Computed values

1. amorphous In-Zn oxide (In:Zn = 5:1), In atom (neighbours O at 2.13, 2.17, 2.20, 2.34 and 2.42 Å; H at 1.80 Å; nearest metal In at 3.23 Å; 1.8 Å from the defect) at an O vacancy holding two H (charge 0; as two H on metals; the missing O was bonded to 3 In; nearest metals In at 2.0 Å, In at 2.3 Å, In at 2.5 Å, Zn at 2.9 Å and In at 3.4 Å): r²SCAN ΔSCF (remark: not checked against measurements; a learned potential made the glass) ΔE_B(In 3d) with respect to the pristine-film In average 0.07 eV
2. amorphous oxide of In and Zn in the atomic ratio 1:3, In atom (neighbours O at 2.08, 2.09, 2.17, 2.26, 2.28 and 2.28 Å; nearest metal Zn at 3.01 Å; 2.67 Å from the defect) at interstitial H (charge +1; as a hydroxyl; nearest metals Zn at 2.4 Å, Zn at 2.5 Å, In at 2.6 Å, In at 2.7 Å and In at 2.7 Å): r²SCAN ΔSCF (remark: not checked against measurements; a learned potential made the glass; without the cell's charged background, about 0.2 eV higher per unit of positive charge) ΔE_B(In 3d) with respect to the pristine-film In average -0.23 eV
3. amorphous 2:3:1 indium-gallium-zinc oxide, In atom (neighbours O at 2.18, 2.21, 2.23, 2.29 and 2.43 Å; H at 1.72 Å; nearest metal Ga at 3.04 Å; 1.72 Å from the defect) at interstitial H (charge -1; as H on metal; nearest metals In at 1.7 Å, In at 3.0 Å, Ga at 3.1 Å, Ga at 3.3 Å and Ga at 3.6 Å): LAK ΔSCF on r²SCAN geometries (remark: not checked against measurements; a learned potential made the glass; usually not the lowest form at this charge; without the cell's charged background, about 0.2 eV higher per unit of positive charge) ΔE_B(In 3d) with respect to the pristine-film In average -0.20 eV
4. amorphous HfO2 film on amorphous In2O3, In atom (bonded to 5 O at 2.08 to 2.31 Å and 1 S at 2.69 Å; bonded to the added S; 1.1 Å into the amorphous HfO2 from the interface) at an O vacancy with added S (charge +2; 2.6 Å into the amorphous HfO2 from the interface) in a stack: PBEsol ΔSCF on HSE06 geometries (remark: atoms' shifts narrowly missed their lab check; one small model of the interface; includes a wider rearrangement of the stack; includes this model's interface dipole) In 3d CLS vs. mean BE inside defect-free a-In2O3 0.10 eV, initial-state term of the In 3d XPS chemical shift, measured from the mean peak position within the amorphous In2O3 layer of the model without the defect 0.18 eV, In 3d CLS, screening part (ref. mean line inside defect-free a-In2O3) -0.08 eV
5. amorphous 5:1:3 indium-gallium-zinc oxide, In atom (with a share of the trapped electrons; neighbours O at 2.12, 2.14 and 2.16 Å; nearest metal Zn at 2.54 Å; 2.86 Å from the defect) at interstitial H (charge -1; as a hydroxyl; nearest metals Zn at 2.3 Å, In at 2.6 Å, Ga at 2.8 Å, In at 2.9 Å and Zn at 3.0 Å): LAK ΔSCF on r²SCAN geometries (remark: not checked against measurements; a learned potential made the glass; it may ionize in a larger cell; metals trap two of the electrons, and in HSE06 such forms are almost never as stable as charge +1; without the cell's charged background, about 0.2 eV higher per unit of positive charge) ΔE_B(In 3d) with respect to the pristine-film In average -0.53 eV
6. amorphous oxide of In and Ga in the atomic ratio 2:1, In atom (neighbours O at 2.06, 2.08, 2.08, 2.13 and 2.26 Å; nearest metal In at 3.10 Å; 2.07 Å from the defect) at an O vacancy (charge +2; the missing O was bonded to 2 In and 2 Ga; nearest metals In at 2.1 Å, Ga at 2.2 Å, In at 2.2 Å, Ga at 2.5 Å and Ga at 3.7 Å): HSE06 ΔSCF on r²SCAN geometries (remark: not checked against measurements; a learned potential made the glass; without the cell's charged background, about 0.2 eV higher per unit of positive charge) ΔE_B(In 3d) with respect to the pristine-film In average 0.22 eV
7. amorphous oxide of In and Ga in the atomic ratio 1:2, In atom (with a share of the trapped electrons; neighbours O at 2.10, 2.38 and 2.54 Å; nearest metal Ga at 3.04 Å; 2.52 Å from the defect) at an O vacancy holding one H (charge -1; as H on metal; the missing O was bonded to 1 In and 3 Ga; nearest metals Ga at 1.7 Å, Ga at 1.9 Å, Ga at 2.2 Å, In at 2.5 Å and Ga at 3.4 Å): LAK ΔSCF on r²SCAN geometries (remark: not checked against measurements; a learned potential made the glass; it may ionize in a larger cell; metals trap two of the electrons, and in HSE06 such forms are almost never as stable as charge +1; without the cell's charged background, about 0.2 eV higher per unit of positive charge) ΔE_B(In 3d) with respect to the pristine-film In average -1.06 eV
8. amorphous 2:1:3 indium-gallium-zinc oxide, metal with a share of the trapped electrons at an O vacancy holding one H (charge -1; with two electrons trapped on metals): HSE06 ΔSCF on r²SCAN geometries (remark: not checked against measurements; a learned potential made the glass; without the cell's charged background, about 0.2 eV higher per unit of positive charge; most sites may ionize in a larger cell; some sites aren't minima in HSE06; some sites include a lasting rearrangement of the glass; most sites are probably less stable than at charge +1) average In 3d chemical shift at 27 indium sites from the mean indium binding energy in the defect-free film -0.46 eV, lowest In 3d binding energy shift among 27 In sites with respect to the In average in the defect-free film -1.33 eV, E_b(In 3d, highest of 27 In sites) − E_b(In 3d, defect-free film mean) 0.09 eV, In 3d BE shift vs. the defect-free film's In mean (average of the 4 sites with 3 O as bonded neighbors) -0.38 eV, In 3d BE shift vs. the defect-free film's In mean (average of the 16 sites with 4 O as bonded neighbors) -0.45 eV, In 3d BE shift vs. the defect-free film's In mean (average of the 4 sites with 5 O as bonded neighbors) -0.72 eV
9. amorphous 2:1:1 indium-gallium-zinc oxide, In atom (neighbours O at 2.07, 2.11, 2.11, 2.18 and 2.31 Å; nearest metal In at 3.27 Å; 2.18 Å from the defect) at an O vacancy (charge +2; the missing O was bonded to 3 In and 1 Zn; nearest metals In at 2.2 Å, In at 2.4 Å, In at 2.4 Å, Zn at 2.9 Å and Ga at 3.5 Å): r²SCAN ΔSCF (remark: not checked against measurements; a learned potential made the glass; includes a lasting rearrangement of the glass; without the cell's charged background, about 0.2 eV higher per unit of positive charge) ΔE_B(In 3d) with respect to the pristine-film In average 0.28 eV
10. amorphous 3:2:1 indium-gallium-zinc oxide, nearest metal to an H on metal at interstitial H (charge -1): HSE06 ΔSCF on r²SCAN geometries (remark: not checked against measurements; a learned potential made the glass; without the cell's charged background, about 0.2 eV higher per unit of positive charge; some sites aren't minima in HSE06; some sites include a lasting rearrangement of the glass; most sites probably have a lower form) average In 3d chemical shift at 16 indium sites from the mean indium binding energy in the defect-free film -0.10 eV, lowest In 3d binding energy shift among 16 In sites with respect to the In average in the defect-free film -0.83 eV, E_b(In 3d, highest of 16 In sites) − E_b(In 3d, defect-free film mean) 0.37 eV, ΔBE(In 3d) vs. the defect-free film's In mean, avg. of the 5 sites bonded to 4 O + 1 H -0.18 eV, ΔBE(In 3d) vs. the defect-free film's In mean, avg. of the 10 sites bonded to 5 O + 1 H -0.03 eV
11. amorphous 10:1:1 indium-gallium-zinc oxide, In atom (with a share of the trapped electrons; neighbours O at 2.10, 2.20, 2.24 and 2.26 Å; nearest metal In at 2.75 Å; 2.78 Å from the defect) at an O vacancy holding one H (charge -1; as H on metal; the missing O was bonded to 4 In; nearest metals In at 2.0 Å, In at 2.4 Å, Zn at 2.6 Å, In at 2.8 Å and In at 2.8 Å): r²SCAN ΔSCF (remark: not checked against measurements; a learned potential made the glass; it may ionize in a larger cell; metals trap two of the electrons, and in HSE06 such forms are almost never as stable as charge +1; includes a lasting rearrangement of the glass; without the cell's charged background, about 0.2 eV higher per unit of positive charge) ΔE_B(In 3d) with respect to the pristine-film In average -0.16 eV
12. amorphous oxide of In and Ga in the atomic ratio 1:5, In atom (with a share of the trapped electrons; neighbours O at 2.10, 2.12, 2.15 and 2.24 Å; nearest metal Ga at 2.62 Å; 5.06 Å from the defect) at interstitial H (charge -1; as a hydroxyl; nearest metals In at 2.5 Å, Ga at 2.6 Å, Ga at 2.6 Å, In at 3.0 Å and Ga at 3.2 Å): HSE06 ΔSCF on r²SCAN geometries (remark: not checked against measurements; a learned potential made the glass; metals trap two of the electrons, and in HSE06 such forms are almost never as stable as charge +1; without the cell's charged background, about 0.2 eV higher per unit of positive charge) ΔE_B(In 3d) with respect to the pristine-film In average -0.67 eV
13. amorphous In-Ga-Zn oxide (In:Ga:Zn = 1:1:2), In atom (with a share of the trapped electrons; neighbours O at 2.15, 2.24, 2.32 and 2.33 Å; nearest metal Zn at 2.67 Å; 1.89 Å from the defect) at an O vacancy with one H 3.7 Å away (charge -1; as H on metal; the missing O was bonded to 2 Ga and 1 Zn; the metals nearest to the vacant site are Zn at 1.4 Å, In at 1.9 Å, Zn at 2.3 Å, Ga at 3.0 Å and Zn at 3.3 Å): HSE06 ΔSCF on r²SCAN geometries (remark: not checked against measurements; a learned potential made the glass; metals trap two of the electrons, and in HSE06 such forms are almost never as stable as charge +1; without the cell's charged background, about 0.2 eV higher per unit of positive charge) ΔE_B(In 3d) with respect to the pristine-film In average -0.47 eV
14. amorphous In2O3, In atom (neighbours O at 2.16, 2.19, 2.21, 2.24 and 2.36 Å; H at 1.94 Å; nearest metal In at 2.96 Å; 1.94 Å from the defect) at interstitial H (charge -1; as H on metal; nearest metals In at 1.9 Å, In at 2.1 Å, In at 2.9 Å, In at 3.3 Å and In at 3.4 Å): LAK ΔSCF on r²SCAN geometries (remark: not checked against measurements; a learned potential made the glass; usually not the lowest form at this charge; without the cell's charged background, about 0.2 eV higher per unit of positive charge) ΔE_B(In 3d) with respect to the pristine-film In average -0.02 eV
15. amorphous In-Zn oxide (In:Zn = 2:1), In atom (neighbours O at 2.04, 2.15, 2.16, 2.21 and 2.24 Å; nearest metal Zn at 3.15 Å; 2.49 Å from the defect) at an O vacancy (charge +2; the missing O was bonded to 3 In and 1 Zn; nearest metals Zn at 2.0 Å, In at 2.4 Å, In at 2.5 Å, In at 2.6 Å and In at 3.3 Å): HSE06 ΔSCF on r²SCAN geometries (remark: not checked against measurements; a learned potential made the glass; without the cell's charged background, about 0.2 eV higher per unit of positive charge) ΔE_B(In 3d) with respect to the pristine-film In average 0.28 eV